Simulation summary

formula & space group & case & theory & remark & result \\
\hline
SrAu₂AgAl₂(11-20) surface & P-3m1, #164 & 8.8 Å thick film & TM & - & density of states within about 0.2 eV of the Fermi level 0.502 states/eV per atom \\
Ca₃FeN₃(001) surface & Cmcm, #63 & 5.0 Å thick film & PBEsol & - & density of states within about 0.2 eV of the Fermi level 0.351 states/eV per atom; spin polarisation near the Fermi level 40.16 %; largest spin moment on one atom 1.742 μB \\
ZrPd₂Zn₂(101) surface & P4/mbm, #127 & 10.6 Å thick film & BEEF-vdW & - & density of states within about 0.2 eV of the Fermi level 0.644 states/eV per atom \\
CaYIr₂Ga & Imm2, #44 & - & PBEsol & - & density of states within about 0.2 eV of the Fermi level 0.537 states/eV per atom; shear modulus (Hill average) 45.45 GPa; Young's modulus (Hill average) 120.9 GPa; Poisson's ratio (Hill average) 0.330; longitudinal speed of sound in a polycrystal 4.271 km/s; transverse speed of sound in a polycrystal 2.152 km/s \\
BaRhIn₂ & Cmcm, #63 & - & rMS-RPBEl & - & density of states within about 0.2 eV of the Fermi level 0.510 states/eV per atom \\
YAu₄Zn₃(10-10) surface & R-3m, #166 & 3.8 Å thick film & r²SCAN & doubtful & density of states within about 0.2 eV of the Fermi level 0.421 states/eV per atom \\
CrNi₄ & I4/m, #87 & - & optB88-vdW & - & density of states within about 0.2 eV of the Fermi level 1.230 states/eV per atom \\
Y₆In₂C & Fm-3m, #225 & - & optB88-vdW & - & density of states within about 0.2 eV of the Fermi level 0.720 states/eV per atom \\
CrIrGa₂(110) surface & Fm-3m, #225 & 8.5 Å thick film & r²SCAN & - & density of states within about 0.2 eV of the Fermi level 0.358 states/eV per atom; spin polarisation near the Fermi level 1.75 %; largest spin moment on one atom 3.597 μB \\
CaLaCuGa & - & (110) film, about 10 Å thick, with Mg for the outermost Ca & HISS & - & density of states within about 0.2 eV of the Fermi level 0.409 states/eV per atom \\
V₅MnFe₄(110) surface & P4/mmm, #123 & 8.0 Å thick film & r²SCAN & doubtful & density of states within about 0.2 eV of the Fermi level 0.806 states/eV per atom; spin polarisation near the Fermi level -18.45 %; largest spin moment on one atom 3.500 μB \\
Y6Rh5Cu & Cmmm & (010) surface, 7.2 Å film & HISS & doubtful & density of states within about 0.2 eV of the Fermi level 0.524 states/eV per atom \\
CeCrS₃(010) surface & Pnma, #62 & 7.4 Å thick film & rVV10 & - & density of states within about 0.2 eV of the Fermi level 1.161 states/eV per atom; spin polarisation near the Fermi level 75.07 %; largest spin moment on one atom 2.577 μB \\
PtAg3 & - & (11-20) film, about 8 Å thick ({110} on the underlying cubic axes), with Mg for the outermost Ag & r²SCAN & doubtful & density of states within about 0.2 eV of the Fermi level 0.409 states/eV per atom \\
HfAsP & P4/nmm & (100) surface, 7.2 Å film & r²SCAN & doubtful & density of states within about 0.2 eV of the Fermi level 0.490 states/eV per atom \\
CrB & - & (100)-oriented slab, ca. 9 Å thick, outermost chromium exchanged for tantalum & HSE06 & - & density of states within about 0.2 eV of the Fermi level 0.442 states/eV per atom \\
Cu₄Zn₄Al & I4/mmm, #139 & - & r2SCAN+D4 & - & density of states within about 0.2 eV of the Fermi level 0.217 states/eV per atom \\
Nb & Cccm & (001) surface, 4.8 Å film & PBEsol & - & density of states within about 0.2 eV of the Fermi level 1.416 states/eV per atom \\
SrTiSb₂(11-20) surface & R-3m, #166 & 6.2 Å thick film & r²SCAN & - & density of states within about 0.2 eV of the Fermi level 0.853 states/eV per atom \\
Co₃PtPd₂ & - & (100)-oriented slab, roughly 11 angstroms thick, using the ordered phase's crystallographic axes & optB88-vdW & - & density of states within about 0.2 eV of the Fermi level 1.166 states/eV per atom; spin polarisation near the Fermi level -72.00 %; largest spin moment on one atom 1.960 μB \\
Nb₅VW₄ & P4/mmm, #123 & - & vdW-DF3-opt1 & - & density of states within about 0.2 eV of the Fermi level 0.857 states/eV per atom \\
Y₄SeS₂ & R-3m, #166 & - & BEEF-vdW & - & density of states within about 0.2 eV of the Fermi level 0.548 states/eV per atom \\
SrRhCoSi2 & I-4m2 & (100) surface, 6.0 Å film & HISS & doubtful & density of states within about 0.2 eV of the Fermi level 0.399 states/eV per atom \\
Sc₃Cu₃SiGe₂(10-10) surface & P-62m, #189 & 22.2 Å thick film & PBEsol & - & density of states within about 0.2 eV of the Fermi level 0.272 states/eV per atom \\
NbNiTe₅ & Cmcm, #63 & nanosheet, thickness 1 layer & rev-vdW-DF2 & - & density of states within about 0.2 eV of the Fermi level 0.325 states/eV per atom \\
MgVRu2 & P4/mmm & (110) surface, 8.4 Å film & r²SCAN & - & density of states within about 0.2 eV of the Fermi level 0.760 states/eV per atom \\
BaAuGe & - & (11-20)-oriented slab, around 9 Å in thickness, indices relative to the ordered structure's axes, outermost Ba exchanged for Sr & r²SCAN & - & density of states within about 0.2 eV of the Fermi level 0.905 states/eV per atom \\
LaIrAs2 & R-3m & - & GAM & doubtful & density of states within about 0.2 eV of the Fermi level 0.065 states/eV per atom \\
PdAuSn(110) surface & I4mm, #107 & 15.0 Å thick film & HSE06 & - & density of states within about 0.2 eV of the Fermi level 0.270 states/eV per atom \\
La₂ScGe₂(100) surface & P4/mbm, #127 & 7.5 Å thick film & r²SCAN & - & density of states within about 0.2 eV of the Fermi level 1.250 states/eV per atom \\
TiCu₂ & - & (10-10)-oriented slab, around 7 Å in thickness & r²SCAN & - & density of states within about 0.2 eV of the Fermi level 0.950 states/eV per atom \\
ScPdGa(11-20) surface & P-6m2, #187 & 8.7 Å thick film & PBEsol & - & density of states within about 0.2 eV of the Fermi level 0.747 states/eV per atom \\